Calculated properties

| Crystal | Space group | Theory | Result | measured |
|---|---|---|---|---|
| NaK2Si3B2O10Cl | P1 | r2SCAN meta-GGA | D_calc 2.60 g/cc; cohesive energy of the solid 5.79 eV atom⁻¹ | - |
| pilsenite (Bi4Te3) | R-3m | r²SCAN+D4 | D_calc 8.27 g/cc; formation energy ΔEcp relative to the most competing phases -6 meV per atom; DOS at the Fermi level 0.02 per eV per atom | density 8.45 g/cm³ (pilsenite) |
| LiBe2BO3F2 | Ccc2 | r2SCAN meta-GGA | D_calc 1.76 g/cc; formation energy ΔEcp relative to the most competing phases 36 meV per atom; cohesive energy of the solid 5.86 eV atom⁻¹ | - |
| NaPt3AlGe | Imm2 | r2SCAN meta-GGA | D_calc 11.28 g/cc; formation energy ΔEcp relative to the most competing phases 29 meV per atom; cohesive energy of the solid 4.96 eV atom⁻¹; DOS at the Fermi level 0.22 per eV per atom | - |
| orthorhombic PdS2 | - | optB86b-vdW | D_calc 4.94 g/cc; formation energy ΔEcp relative to the most competing phases -26 meV per atom; DOS at the Fermi level 0.07 per eV per atom | density 4.71 g/cm³ (orthorhombic) |
| KMgSb | P4/nmm | r²SCAN+rVV10 | D_calc 3.27 g/cc; cohesive energy of the solid 2.59 eV atom⁻¹ | - |
| FeTa4P | P4/mcc | DFT (PBEsol) | D_calc 14.64 g/cc; DOS at the Fermi level 0.89 per eV per atom | density 14.45 g/cm³ (Nb4CoSi type, X-ray density, X-ray diffraction) |
| Bi2I4O13 | P2_12_12_1 | r2SCAN meta-GGA | D_calc 6.22 g/cc; formation energy ΔEcp relative to the most competing phases -7 meV per atom; cohesive energy of the solid 3.06 eV atom⁻¹ | - |
| AuMgAs | P4/nmm | r2SCAN meta-GGA | D_calc 8.55 g/cc; formation energy ΔEcp relative to the most competing phases 186 meV per atom; cohesive energy of the solid 2.97 eV atom⁻¹; DOS at the Fermi level 0.09 per eV per atom | - |
| CuRhLiGe | Pnma | r2SCAN meta-GGA | D_calc 8.11 g/cc; cohesive energy of the solid 4.07 eV atom⁻¹; DOS at the Fermi level 0.35 per eV per atom | - |
| AgNO3·H2O | C2 | r2SCAN meta-GGA | D_calc 3.38 g/cc; formation energy ΔEcp relative to the most competing phases 19 meV per atom; cohesive energy of the solid 3.52 eV atom⁻¹ | - |
| Pt2Th2Te | I4/mmm | DFT (PBE) | D_calc 12.41 g/cc; formation energy ΔEcp relative to the most competing phases 184 meV per atom; cohesive energy of the solid 6.25 eV atom⁻¹; DOS at the Fermi level 0.75 per eV per atom | - |
| Be4ReGe | F-43m | DFT (PBEsol) | D_calc 8.36 g/cc; DOS at the Fermi level 0.42 per eV per atom | - |
| Pb4TeBr6 | Imm2 | r²SCAN+rVV10 | D_calc 7.07 g/cc; formation energy ΔEcp relative to the most competing phases 28 meV per atom; cohesive energy of the solid 3.09 eV atom⁻¹ | - |
| InKCl4 | Cmcm | r2SCAN meta-GGA | D_calc 2.45 g/cc; cohesive energy of the solid 3.08 eV atom⁻¹ | - |
| ZrNSe | P-3m1 | r²SCAN+rVV10 | D_calc 5.96 g/cc; formation energy ΔEcp relative to the most competing phases 204 meV per atom; cohesive energy of the solid 5.92 eV atom⁻¹; DOS at the Fermi level 0.19 per eV per atom | - |
| NiLi2Si | P4/nmm | r2SCAN meta-GGA | D_calc 3.45 g/cc; formation energy ΔEcp relative to the most competing phases 10 meV per atom; cohesive energy of the solid 3.49 eV atom⁻¹; DOS at the Fermi level 0.37 per eV per atom | - |
| wulfenite (MoPbO4) | - | r2SCAN meta-GGA | D_calc 6.79 g/cc; formation energy ΔEcp relative to the most competing phases -87 meV per atom; cohesive energy of the solid 5.28 eV atom⁻¹ | density 6.811 g/cm³ (scheelite) |
| NbCuTl2Te4 | C2 | r²SCAN+rVV10 | D_calc 6.97 g/cc; formation energy ΔEcp relative to the most competing phases 55 meV per atom; cohesive energy of the solid 3.53 eV atom⁻¹ | - |
| Mo3SiP2 | P-6m2 | r2SCAN meta-GGA | D_calc 7.19 g/cc; formation energy ΔEcp relative to the most competing phases 42 meV per atom; cohesive energy of the solid 5.30 eV atom⁻¹; DOS at the Fermi level 0.48 per eV per atom | - |
| RhAsTe | P2_13 | r²SCAN+rVV10 | D_calc 8.59 g/cc; formation energy ΔEcp relative to the most competing phases -44 meV per atom; cohesive energy of the solid 4.37 eV atom⁻¹ | RhAsTe (pyrite-type derivative): density 8.66 g/cm³ (298 K, X-ray density) |
| Dy3AgSiSe7 | P63 | r²SCAN+rVV10 | D_calc 7.07 g/cc; formation energy ΔEcp relative to the most competing phases -1 meV per atom | - |
| Rb3Pd2H5 | Immm | r²SCAN+rVV10 | D_calc 4.59 g/cc; formation energy ΔEcp relative to the most competing phases 67 meV per atom; cohesive energy of the solid 2.55 eV atom⁻¹; DOS at the Fermi level 0.25 per eV per atom | - |
| GeSe2O6 | Pa-3 | r²SCAN+D4 | D_calc 4.63 g/cc; formation energy ΔEcp relative to the most competing phases 12 meV per atom | density 4.64 g/cm³ (β, cubic, single crystal, X-ray density from lattice parameters) |